First-principles data

HSE06 with spin–orbit coupling gives electrons in S₆ScSr₂Ta (P2₁/c) a Seebeck coefficient at 300 K (doping 1e+18 per cm³) of -534 μV/K, a Seebeck coefficient at 300 K (doping 1e+19 per cm³) of -346 μV/K, a Seebeck coefficient at 300 K (doping 1e+20 per cm³) of -184 μV/K and a Seebeck coefficient at 300 K (doping 1e+21 per cm³) of -48 μV/K.